Calculated properties

1. orthorhombic Hf2Zr2CN3 in Imm2, -1% equibiaxial strain in (010): PET-OMAD-S (machine-learned potential) strain energy 4.479 meV per atom, average in-plane stress (tensile positive) -6.270 GPa
2. trigonal YAlN2 in P3m1, -1.6% equibiaxial strain in (0001): PBEsol strain energy 4.209 meV per atom, average in-plane stress (tensile positive) -2.908 GPa
3. AuCuSn2 in P3m1, +2% uniaxial strain along [0001]: PBEsol (remark: doubtful) strain energy 3.583 meV per atom, uniaxial stress (tension positive) 2.740 GPa
4. t-Te, -0.8% equibiaxial strain in (0001): rev-vdW-DF2 strain energy 0.521 meV per atom, average in-plane stress (tensile positive) -0.297 GPa